DFT results

1. neutral Ga atom interacting with a neutral Rb atom in vacuum, lowest electronic state found, unrestricted calculation: scalar-relativistic r2SCAN ⟨S²⟩(R = 0.25 Å) 2.00, ⟨S²⟩(R = 0.3 Å) 0.00, ⟨S²⟩(R = 0.35 Å) 0.00, ⟨S²⟩(R = 0.4 Å) 0.00, ⟨S²⟩(R = 0.45 Å) 0.00, ⟨S²⟩(R = 0.5 Å) 0.00
2. hydroxylated m-ZrO$_{2}$(-111) surface (4.5 bridging OH/nm²), reaction O-H* + MoO2Cl2 → O-MoO2Cl* + HCl at a full inhibitor layer of butylphosphonic acid (bound by BuPO3H2 + OH* → PC4H10O3* + H2O; 4.5 per nm²), less one molecule per cell,, 1.33 nm² of surface per supercell: r2SCAN+rVV10 (remark: not checked against measurements; from a constrained structure, not a true saddle; the reference layer relaxed to a lower form) ΔE‡ relative to the separated reactants 0.17 eV, activation energy from the adsorbed state 1.19 eV, ΔE$_{TS}$, inhibited minus uninhibited surface, each at its best site 2.34 eV
3. Σ67 (972)[-111] symmetric tilt grain boundary in bcc Mo: RPBE (remark: not checked against measurements) separation energy 3.76 J/m²
4. O interstitial in an O-enriched TiN(001)/a-Ta$_{2}$O$_{5}$/TiN(001) stack (+5.2 O/nm²), 1.8 Å from the outermost atomic plane of the electrode at interface 1, 8.6×10¹³ cm⁻²: hybrid DFT (HSE06) (remark: one site in one model) ΔN$_{Bader}$ of the electrode due to the defect (positive for electrons gained) -1.16, q$_{B}$(O), the net Bader charge -1.14 e
5. low-density amorphous InGaZnO$_{4}$ (4.75 g/cm³), Ga atom (neighbours O at 1.82, 1.85, 1.88 and 1.96 Å; nearest metal In at 2.94 Å; 2.52 Å from the defect) at interstitial H (charge +1; as a hydroxyl; nearest metals Zn at 2.4 Å, Ga at 2.5 Å, Ga at 2.6 Å, In at 2.8 Å and In at 3.0 Å): r2SCAN ΔSCF (remark: not checked against measurements; a learned potential made the glass; includes a lasting rearrangement of the glass; without the cell's charged background, about 0.2 eV higher per unit of positive charge) Ga 2p core-level binding energy shift relative to the Ga average in the defect-free film 0.96 eV
6. gas-phase reaction Ni(dmap)2 + H → Ni(CH$_{3}$N(CH$_{3}$)CH$_{2}$C(CH$_{3}$)O)(dmap) + H$_{2}$, dmap: 1-dimethylamino-2-propoxide: transition-state theory with Eckart tunneling on r2SCAN-D4//ωB97X-D3(BJ) (remark: not checked against measurements) log10 k$_{HPL}$ at 100 °C (k in cm³/molecule/s) -8.7, log10 k$_{HPL}$ at 200 °C (k in cm³/molecule/s) -8.6, log10 k$_{HPL}$ at 300 °C (k in cm³/molecule/s) -8.7, log10 k$_{HPL}$ at 400 °C (k in cm³/molecule/s) -8.7
7. multilayer MoS$_{2}$ (layers: 5, stacking: AbA BcB AbA CaC AbA), atomic planes listed from the bottom, A/B/C for anions and a/b/c for cations: r2SCAN+rVV10 (remark: not checked against measurements) valence band edge E$_{v}$ at the zone centre relative to the vacuum above the top surface -5.504 eV, layer-projected weight of the valence band maximum (VBM) on layer 1 from the bottom 10 %, layer-projected weight of the valence band maximum (VBM) on layer 2 from the bottom 40 %, layer-projected weight of the valence band maximum (VBM) on layer 3 from the bottom 35 %, layer-projected weight of the valence band maximum (VBM) on layer 4 from the bottom 13 %, layer-projected weight of the valence band maximum (VBM) on layer 5 from the bottom 2 %
8. polar o-ZrO$_{2}$ co-doped on the cation sublattice with Sc (6.25%) and V (6.25%), fully relaxed, one Zr$_{28}$Sc$_{2}$V$_{2}$O$_{64}$ special quasirandom structure (SQS), single-domain, x_1 along the long axis and x_3 along P, with P referenced to fluorite: r2SCAN+rVV10 clamped-ion contribution to the piezoelectric constant e33 0.59 C/m2, internal-relaxation part of the piezoelectric stress coefficient e33 -2.83 C/m2, unrelaxed-ion elastic constant C33 431 GPa
9. amorphous In-Zn mixed oxide with a molar In-to-Zn ratio of 1:1, In atom (bonded to 5 O; 3.75 Å from the defect) at interstitial H (charge +1; as a hydroxyl; nearest metals Zn at 2.4 Å, Zn at 2.6 Å, In at 2.6 Å, In at 2.8 Å and In at 3.0 Å): HSE06 on r2SCAN geometries (remark: such values missed their lab check, which had only other elements; a learned potential made the glass) ¹¹⁵In NQCC (C_Q) 289 MHz
10. amorphous Al2O3 with 7.2 OH per nm², carrying the product of O-H* + Mo(NtBu)2(NMe2)2 → O-Mo(NtBu)2(NMe2)* + HNMe2, reaction Mo(NtBu)2(NMe2)* + H2 → MoH(NtBu)(NHtBu)(NMe2)*, 2.22 nm² cell: r2SCAN+rVV10 (remark: not checked against measurements; one patch of a glass that a learned potential made; the precursor's own reaction is doubtful; the slab has a lower form) activation energy from the adsorbed state 1.65 eV, ΔE‡ relative to the separated reactants 1.56 eV, ΔE$_{r}$ for forming the adsorbed products from the non-interacting reactants -0.03 eV
11. Mo at the Σ11 (113)[1-10] symmetric tilt grain boundary in fcc Ir, substituted for Ir, areal solute concentration 8.16 atoms/nm²: PBEsol + Landauer transport (remark: the same calculation in r2SCAN missed its lab check on pure metals' clean boundaries; the solute hardly binds there; the solute's site lies off the boundary plane; may not be converged) ΔRA relative to the clean boundary 0.422 fΩ m², RA product 0.701 fΩ m², mean electron reflectivity 58.9 %, area-normalized Landauer conductance 0.8412 ×10¹⁵ S/m²
12. Al$_{7}$InN$_{8}$ (space group Cm), arsenic atom occupying an aluminum lattice site (AsAl), ordered-alloy cell, site 2a, N coordination number 4, mean interatomic distance to these N atoms 1.91 Å: DFT (r2SCAN) Bader charge on As for defect charge state q = +2 2.19 e, Bader charge on As for defect charge state q = 0 1.28 e, Bader charge on As for defect charge state q = -1 0.69 e, Bader charge on As for defect charge state q = -2 0.17 e
13. freestanding (101)-oriented Hf$_{0.5}$Zr$_{0.5}$O$_{2}$ thin film 8 cation layers thick, cut from the ferroelectric orthorhombic Pca2_1 phase, polar axis: c, ordering: alternate Hf and Zr planes, cell area: 37 Å², adsorbed per face: 1 H$_{2}$O/cell, positive-to-negative face transfer: 1 H⁺/cell: PBEsol on r2SCAN+rVV10 geometries (remark: not checked against measurements; sensitive to the arrangement of H) vacuum level on the side the polarization points toward minus that on the opposite side -0.26 eV
14. aniline adsorbed on amorphous SiO2 with 4.1 F per nm², coverage 0.69 per nm², intact: rev-vdW-DF2//r2SCAN+rVV10 (remark: not checked against measurements; one small patch, and a learned potential made the glass; the surface is metastable, as it has a lower form) ΔE$_{ads}$ (negative means binding) -0.59 eV
15. one Na atom on free-standing monolayer 1T-HfS2 with two S vacancies, one in each face and as close as they can be: rev-vdW-DF2 on r2SCAN+rVV10 geometries (remark: the same calculation in r2SCAN+rVV10 missed its lab check) binding energy at the most stable site, relative to the free atom (positive = bound) 2.03 eV, penetration transition-state energy vs. free atom 0.28 eV, energy change from an adatom on the pristine sheet to the most stable site 0.24 eV, saddle-point energy for permeation through the sheet, relative to an adatom on the pristine sheet 2.54 eV
16. bare W(110), reaction [C5H7O2]* + HfI4 → I* + [C5H7O2]HfI3* at a full inhibitor layer of acetylacetone (enol) (bound by Hacac → C5H7O2* + ½ H2; 2.7 per nm²), 1.48 nm² cell: r2SCAN+rVV10 TS bond length of the reacting Hf–O pair 2.85 angstrom, TS bond length of the reacting Hf–I pair 2.75 angstrom, TS bond length of the reacting I–W pair 2.92 angstrom
17. interstitial C in a stack of orthorhombic Hf0.5Zr0.5O2 between TiN(111) electrodes with 5.6 more O per nm², 1.4 Å from the electrode's outer plane at interface 1, 6.3×10¹³ per cm²: DFT-PBEsol (remark: one site in one model; the defect moves or rebonds away from this site) ΔN$_{Bader}$ of the electrode due to the defect (positive for electrons gained) -0.55, q$_{B}$(C), the net Bader charge -1.87 e
18. β-Si$_{3}$N$_{4}$(10-10) slab, initially clean, following replacement of nitrogen by fluorine (0.8 N nm⁻², 3 F for each), periodic surface cell, 1.32 nm² in area: HSE06//r2SCAN+rVV10 (remark: a rebuilt layer, which a real surface needn't reach) vacuum level offset between the modified and unmodified surfaces (modified minus unmodified), referenced to the bulk-like region of the slab 0.19 eV
19. monoclinic HfO$_{2}$ (space group P2$_{1}$/c), complex of a zirconium atom occupying a hafnium lattice site and a hydrogen interstitial defect ($\mathrm{Zr_{Hf}}$–$\mathrm{H_{i}}$), total magnetic moment 1 μB for q = 0 and 0 μB for q = -1, metastable configuration at q = 0: DFT (r2SCAN) (remark: one charge is never the lowest (negative U); such values missed their lab check) lattice relaxation energy in charge state 0, starting from the relaxed structure of charge state -1 1.46 eV, Huang–Rhys factor S for relaxation in charge state 0 from the geometry of charge state -1 40, effective phonon energy at charge 0, 0/-1 configuration coordinate 32 meV, lattice relaxation energy in charge state -1, starting from the relaxed structure of charge state 0 1.93 eV, Huang–Rhys factor S for relaxation in charge state -1 from the geometry of charge state 0 42, effective phonon energy at charge -1, 0/-1 configuration coordinate 43 meV
20. calcium- and zirconium-codoped wurtzite GaN, with 16.7% and 16.7% of cation sites occupied, respectively, unstressed, disorder represented by a single Ga$_{32}$Ca$_{8}$Zr$_{8}$N$_{48}$ quasirandom cell: r2SCAN+rVV10 ECN(Ga) 3.9, average bond length l$_{av}$ of Ga 1.963 angstrom, ECN(Ca) 4.0, average bond length l$_{av}$ of Ca 2.289 angstrom, ECN(Zr) 4.0, average bond length l$_{av}$ of Zr 2.069 angstrom
21. excess La atom in non-crystalline Si$_{3}$N$_{4}$, q = +1, cell-to-cell mean: r2SCAN+rVV10 on r2SCAN geometries (remark: not checked against measurements; a learned potential made the glass; the guest binds to a flaw of the glass in some cells; a lower path may be missing; an electronic state is unsure) effective migration barrier over 10 Å, measured from the lowest site 7.00 eV
22. neutral Y atom interacting with a neutral La atom in vacuum, classical trajectories on the repulsive branch of the lowest potential curve found, Y impinging on stationary La, laboratory impact energy: scalar-relativistic r2SCAN (remark: not checked against measurements) cross-section for nuclear stopping at an energy of 164 eV 442 eV Å², cross-section for nuclear stopping at an energy of 492 eV 831 eV Å², cross-section for nuclear stopping at an energy of 1640 eV 1490 eV Å², cross-section for nuclear stopping at an energy of 4920 eV 2400 eV Å²
23. AlH(CH$_{3}$)$_{2}$(ads) → AlH(CH$_{3}$)(ads) + CH$_{3}$(ads) on θ-CuAl$_{2}$(001) (Al termination, CH$_{3}$ precoverage 6.8 nm⁻²), slab area 1.46 × 10⁻¹⁴ cm² per cell: RPBE//rev-vdW-DF2 (remark: the saddle has no imaginary mode on a rigid slab; the surface itself rearranges; the layer rearranges into a higher form than its reference, and a lower one may exist) E$_{TS}$ relative to the gas-phase reactant 1.20 eV, difference in gas-referenced transition-state energy between the covered and clean surfaces (covered − clean) 1.89 eV
24. aqueous cleavage of the Si-O bond of Si(OH)2-O in the ring Si(OH)2O(Si(OH)2O) (a cluster model of strained SiO2) by HF2⁻, explicit solvation by 3 further H2O, 1 mol dm⁻³ etchant, by an associative mechanism: ωB97M-V/SMD//B3LYP-D4 (remark: this method missed its lab check) E$_{elec}$(RC) rel. to isolated reactants -70.1 kJ mol⁻¹, E$_{el}$(TS1, Si-F formation) − E$_{el}$(separated reactants) -57.7 kJ mol⁻¹, E$_{elec}$ rel. to isolated reactants (INT, adduct) -120.4 kJ mol⁻¹, ΔE(TS2, Si–O cleavage + H transfer) vs. separated reactants -110.4 kJ mol⁻¹, ΔE$_{elec}$ of the product complex vs. separated reactants -179.4 kJ mol⁻¹
25. reactant-side complex (gas-phase silylation, RhCl(PF3)2 + SiH2Cl2 → Rh(SiHCl2)(PF3)2 + HCl), singlet state: ωB97M-V//ωB97X-D3(BJ) (remark: not checked against measurements) enthalpy change from the free reactants at 298 K -82.9 kJ mol⁻¹
26. cubic BN, hydrogen atom occupying a nitrogen lattice site (HN), BTE-RTA, T = 300 K, n$_{def}$ = 1 × 10^20 cm^-3, charge q = -2, H relaxed into a vacancy–H_i-like complex, phonon–electron scattering omitted: PBEsol (partly with r2SCAN force constants) + T-matrix and Boltzmann transport (remark: the same calculation in r2SCAN missed its lab check on dopants that give free carriers; the defect's scattering is probably a little low; from a small supercell, whose images affect the defect strongly; rough, as a distortion around the defect is nearly unstable) 50% accumulation frequency of the lattice thermal conductivity 6.4 THz, mean free path below which phonons carry 50% of the heat 330 nm
27. Ir$_{7}$Sc$_{4}$Si$_{6}$ (space group Im-3m), at the r2SCAN equilibrium geometry: r2SCAN with spin–orbit coupling ρ₀λ figure of merit in the constant-mean-free-path approximation 25.0 ×10⁻¹⁶ Ω m²
28. excess Ge atom in non-crystalline Ta$_{2}$N, inserted into the largest voids, then relaxed, average over sites: DFT (r2SCAN) (remark: a learned potential made the glass) q$_{Bader}$(Ge) at the energy minimum -1.06 e, atoms-in-molecules (AIM) volume of Ge at its stable site 18.8 Å³, magnetic moment on Ge at its relaxed site 0.0 μ_B, distance from Ge to its nearest neighbor at rest 2.55 angstrom
29. t-phase (P42/nmc) Hf$_{0.5}$Zr$_{0.5}$O$_{2}$ with Ge dopants on 3.12% of cation sites and non-charge-compensating vacancies on 1.56% of O sites, unstressed, disorder represented by a single Zr$_{16}$Hf$_{15}$GeO$_{63}$ quasirandom cell: r2SCAN+rVV10 (remark: the tetragonal cell is distorted, and is tetragonal only on average; the atoms moved further after the cell was relaxed, which leaves some stress) mean Born effective charge on Ge atoms 2.84 e, mean Born effective charge on Hf atoms 5.29 e, mean Born effective charge on Zr atoms 5.38 e, mean Born effective charge on O atoms -2.67 e
30. excess Ba atom in non-crystalline SiO$_{2}$, ε$_{F}$ = E$_{g}$/2, referenced to the VBM: r2SCAN+rVV10 on r2SCAN geometries (remark: not checked against measurements; a learned potential made the glass) equilibrium charge state 2 e
31. dissociation of Mo(NH$_{2}$)Br$_{4}$* into MoBr$_{4}$* and NH$_{2}$* on Mo/N-terminated β-Mo$_{2}$N(001): harmonic transition-state theory on RPBE//rev-vdW-DF2 lg(k$_{fwd}$/s⁻¹) at 200 °C 3.2, lg(k$_{fwd}$/s⁻¹) at 300 °C 4.9, lg(k$_{fwd}$/s⁻¹) at 400 °C 6.1, 300 °C reverse rate constant per site at unit coverages, log10(k/s⁻¹) 2.5
32. GaCu$_{2}$Sr (space group R-3m): hybrid DFT (HSE06) (remark: not checked against measurements) G/A (ballistic) across (0001) 0.253 ×10¹⁵ S/m², G/A (ballistic) across (10-10) 0.754 ×10¹⁵ S/m², G/A (ballistic) across (11-20) 0.739 ×10¹⁵ S/m², G/A (ballistic) across (10-11) 0.733 ×10¹⁵ S/m², average Sharvin conductance per unit area over all plane orientations 0.624 ×10¹⁵ S/m²